Compound & Space group & Functional & Volume [Å³ per atom] \\
\hline
Al2AuNb & P4/mmm & rMS-RPBEl & 16 \\
LaNaO2 & R-3m & HSE06 & 20 \\